Computed values

NaBeAs [No. 194], (11-20)-oriented surface, 9.6 Å thick film
functional: HSEsol
electron affinity: 2.9 eV